Calculated properties

We ran GGA-PBEsol on chalcopyrite copper gallium sulfide (space group I-42d) and found that its hole conductivity effective mass (directional harmonic mean) is 0.322 m0. In the lab, it shows a hole mass of 0.69 m_e (chalcopyrite).
When W2GaCuO8 (space group P2) (+1.5% equibiaxial strain in (100)) is calculated with GGA-PBEsol (remark: doubtful), the hole conductivity effective mass (directional harmonic mean) is 2.993 m0.
We ran rev-vdW-DF2 on YSc2In2N5 (space group Immm) (remark: doubtful) and found that its hole conductivity effective mass (directional harmonic mean) is 0.479 m0.
We ran GGA-PBEsol on Ba3SrNb2O9 (space group P63/mmc) (+1.5% uniaxial strain along [1-100], other dimensions held) and found that its hole conductivity effective mass (directional harmonic mean) is 2.323 m0, its strain-induced change in total energy is 1.531 meV/atom and its uniaxial stress (tension positive) is 2.261 GPa.
We ran PW91 on a 2D form of Mo4Se7S and found that its hole conductivity effective mass (directional harmonic mean) is 0.656 m0.
We ran r²SCAN on ThTi2O6 (space group C2/c) (-0.5% uniaxial strain along [010]) and found that its hole conductivity effective mass (directional harmonic mean) is 2.428 m0, its strain-induced change in total energy is 0.172 meV/atom and its uniaxial stress (tension positive) is -0.900 GPa.
We ran GGA-PBEsol on GaYCaO4 (space group I4mm) and found that its hole conductivity effective mass (directional harmonic mean) is 1.401 m0.
We ran LDA on Al4P3As (space group Amm2) (-1.2% axial strain in the [010] direction) and found that its hole conductivity effective mass (directional harmonic mean) is 0.320 m0.